| crystal | case | functional | remark | base-10 logarithm of the unimolecular rate constant from the adsorbed state in s⁻¹ at 250 °C |
|---|---|---|---|---|
| bare Cu(111) | reaction Hf(NMe2)4 → Hf(NMe2)3* + NMe2* (Hf(NMe2)4 = tetrakis(dimethylamido)hafnium) at a full inhibitor layer of isopropanol (bound by iPrOH → C3H7O* + ½ H2; 3.4 per nm²), less one molecule per cell,, 1.48 nm² cell, gas at 10 Pa | transition-state theory on rev-vdW-DF2//r²SCAN+rVV10 | not checked against measurements; an unconfirmed saddle; the inhibitors move aside, over an unknown barrier; with estimated vibrations | -4.8 |